First-principles data

PBE gives the (100) surface of Sc4InN5 (scandium indium nitride) [C2/m] (13.8 Å thick film) a work function Φ of 3.08 eV.

PW91 gives a (11-20) surface slab of TiS (titanium sulfide) (thickness ≈ 11 Å) a work function Φ of 3.60 eV.

PBEsol gives the (001) surface of Pd2Au intermetallic [Cmcm] (4.0 Å thick film) a work function Φ of 5.34 eV.

PBEsol predicts that the (10-10) surface of RuNiSi (ruthenium nickel silicide) [P-62m] (11.5 Å thick film) has a work function Φ of 5.04 eV.

PBE+D3(BJ) gives a 2D sheet of TaSSe [R3m] (number of layers: 2) (remark: doubtful) a work function Φ of 5.74 eV.

rev-vdW-DF2 gives a sheet of NbWMo2S8 [Cm] (1 layer) a work function Φ of 5.92 eV.

r2SCAN+rVV10 predicts that the (10-10) surface of PdTe2 (palladium telluride) [P-3m1] (7.0 Å thick film) has a work function Φ of 4.89 eV.

RPBE predicts that the (110) surface of RhCuAl2 [P4/mmm] (4.2 Å film) has a work function Φ of 4.49 eV.

LDA predicts that a 2D sheet of CrCo3O8 (chromium cobalt oxide) [R-3m] (number of layers: 2) has a work function Φ of 7.85 eV.

r2SCAN predicts that the (010) Ta2AsP surface [Imm2] (10.1 Å thick film) has a work function Φ of 4.75 eV.

r2SCAN+rVV10 gives the (001) anti-rutile Ti2N surface (7.5 Å thick film) a work function Φ of 3.26 eV.

HSE06 gives the (111) L12 Pd3Sn surface [Pm-3m] (11.5 Å thick film) a work function Φ of 4.65 eV.

PBEsol gives the (010) surface of WMo intermetallic [Cmmm] (11.1 Å thick film) a work function Φ of 4.71 eV.

PBE predicts that the (11-20) L11 PtAg surface [R-3m] (6.9 Å thick film) has a work function Φ of 4.27 eV.

AM05 predicts that the (100) surface of Y2Ni2Al intermetallic [Immm] (4.1 Å thick film) has a work function Φ of 2.90 eV.

r2SCAN predicts that the (010) surface of YTaSi2 (yttrium tantalum silicide) [Pmc21] (15.9 Å thick film) has a work function Φ of 3.21 eV.